Computed values

Within DFT (PBEsol), C substituting for Ge (next to 2 Ge, 2 Ta and 7 V) in Ta3V7Ge6 in P-62m (1 in 12) is found to have a density of states within about 0.4 eV of the Fermi level of 0.703 states/eV per atom. Within vdW-DF3-opt2, Au2Ti3Zr3 in #25 is found to have a density of states within about 0.4 eV of the Fermi level of 1.130 states/eV per atom. Cu2La3Zn7 in #12 was studied in hybrid DFT (HSE06), where its density of states within about 0.4 eV of the Fermi level equals 0.515 states/eV per atom. Aluminum-site lithium in C16 Al2Cu (3.12% Li) was studied in SCAN+rVV10, where its density of states within about 0.4 eV of the Fermi level equals 0.322 states/eV per atom. Iron-site palladium in FeIr3 in #123 (1 in 8) was studied in OFR2, where its density of states within about 0.4 eV of the Fermi level equals 1.037 states/eV per atom, its spin polarisation near the Fermi level equals 4.69 % and its largest spin moment on one atom equals 2.702 μB. Within GFN1-xTB (tight binding), AlAs2B3P2 in #156 is found to have a density of states within about 0.4 eV of the Fermi level of 0.048 states/eV per atom. Within DFT (PBEsol), a neutral silver monovacancy in AgIn2Nb in #123 (32-atom cell) is found to have a density of states within about 0.4 eV of the Fermi level of 0.391 states/eV per atom. Within DFT (PBEsol), tin-site aluminum (site 3 of 3) in BiSe6Sn5 in #12 (1 in 20) (remark: doubtful: it relaxed to a cell whose proportions differ from the given one's by over 8%) is found to have a density of states within about 0.4 eV of the Fermi level of 0.320 states/eV per atom. HfZn3Ga3 in R-3m was studied in rev-vdW-DF2, where its density of states within about 0.4 eV of the Fermi level equals 0.283 states/eV per atom. A neutral platinum-on-scandium antisite defect in CuPt3Sc2Si4 in #115 (40-atom cell) was studied in hybrid DFT (HSE06), where its density of states within about 0.4 eV of the Fermi level equals 0.306 states/eV per atom. A neutral vanadium monovacancy in AlV2 in #139 (27-atom cell) was studied in SCAN+rVV10, where its density of states within about 0.4 eV of the Fermi level equals 0.881 states/eV per atom. As4La2Pt3Ru in #115 was studied in HSE03, where its density of states within about 0.4 eV of the Fermi level equals 0.382 states/eV per atom. A neutral La vacancy in LaRuPd2Al4 in R-3m (32-atom cell) was studied in hybrid DFT (HSE06), where its density of states within about 0.4 eV of the Fermi level equals 0.288 states/eV per atom. Strontium-site barium in AsRhSr in #194 (1 in 8) was studied in DFT (PBEsol), where its density of states within about 0.4 eV of the Fermi level equals 0.769 states/eV per atom. A neutral silver-on-aluminum antisite defect (site 1 of 2) in AgAl2Ti in #119 (36-atom cell) was studied in hybrid DFT (HSE06), where its density of states within about 0.4 eV of the Fermi level equals 0.600 states/eV per atom. Within hybrid DFT (HSE06), a neutral Ca vacancy (13-fold site) in Ca5In2 in C2/c (28-atom cell) is found to have a density of states within about 0.4 eV of the Fermi level of 0.609 states/eV per atom. LaAg2Sn2 in I4/mmm was studied in DFT (PBEsol), where its density of states within about 0.4 eV of the Fermi level equals 0.292 states/eV per atom. Within DFT (LDA), a neutral H interstitial in CaCuF6 in R-3 (32-atom cell) is found to have a density of states within about 0.4 eV of the Fermi level of 0.357 states/eV per atom, a spin polarisation near the Fermi level of 51.46 %, a net spin moment of the cell of 4.973 μB and a largest spin moment on one atom of 0.602 μB. Within hybrid DFT (HSE06), titanium-site tantalum (site 1 of 5) in AlTi in #156 (1 in 20) is found to have a density of states within about 0.4 eV of the Fermi level of 0.627 states/eV per atom. Within mBEEF, Ag5Al6Au3 in #38 is found to have a density of states within about 0.4 eV of the Fermi level of 0.219 states/eV per atom. A neutral lanthanum monovacancy in Ag4CaLaMg2 in #166 (32-atom cell) was studied in r2SCAN+D3(BJ)+SOC, where its density of states within about 0.4 eV of the Fermi level equals 0.512 states/eV per atom. Mercury-site silver in EuHgS4Sn in #40 (1 in 4) was studied in DFT (r2SCAN), where its density of states within about 0.4 eV of the Fermi level equals 0.713 states/eV per atom, its spin polarisation near the Fermi level equals 99.86 %, its net spin moment of the cell equals 27 μB and its largest spin moment on one atom equals 6.733 μB. Within DFT (PBEsol), Co3Mo2Rh3 in #6 is found to have a density of states within about 0.4 eV of the Fermi level of 0.854 states/eV per atom, a spin polarisation near the Fermi level of -0.27 %, a largest spin moment on one atom of 0.645 μB and an energy of mixing from MoCo3 and MoRh3 in the P63/mmc structure of 33.81 meV/atom. Within DFT (r2SCAN), Mn5Si3-type Zr5Si3 in P63/mcm is found to have a density of states within about 0.4 eV of the Fermi level of 0.484 states/eV per atom. A neutral fluorine monovacancy (site 2 of 3) in F5Pd in #15 (36-atom cell) was studied in r2SCAN+rVV10, where its density of states within about 0.4 eV of the Fermi level equals 0.810 states/eV per atom. Within DFT (LDA), iron-site platinum in CaFeMnSi2 in #119 (1 in 5) is found to have a density of states within about 0.4 eV of the Fermi level of 0.625 states/eV per atom, a spin polarisation near the Fermi level of -25.66 %, a net spin moment of the cell of 14.63 μB and a largest spin moment on one atom of 2.172 μB. Niobium-site tin in GeNbTi in #139 (1 in 10) was studied in HSEsol, where its density of states within about 0.4 eV of the Fermi level equals 0.406 states/eV per atom. Co substituting for Cr in CrPt5P in P4/mmm (1 in 4) was studied in OFR2, where its density of states within about 0.4 eV of the Fermi level equals 0.659 states/eV per atom, its spin polarisation near the Fermi level equals 48.45 %, its net spin moment of the cell equals 12.75 μB and its largest spin moment on one atom equals 3.215 μB. As7Cu6PbPt2Sr4 in #8 (middle pair) was studied in DFT (PBEsol), where its density of states within about 0.4 eV of the Fermi level equals 0.359 states/eV per atom. Within DFT (LDA), Nb4Ni3Pt in #42 is found to have a density of states within about 0.4 eV of the Fermi level of 0.981 states/eV per atom. Within DFT (PBEsol), manganese-site molybdenum (next to 12 Ni) in Co2FeMn2Ni7 in #99 (1 in 8) is found to have a density of states within about 0.4 eV of the Fermi level of 1.063 states/eV per atom, a spin polarisation near the Fermi level of 2.77 %, a net spin moment of the cell of 55.5 μB and a largest spin moment on one atom of 3.194 μB. CuNiZr4 in #97 was studied in hybrid DFT (HSE06), where its density of states within about 0.4 eV of the Fermi level equals 0.830 states/eV per atom.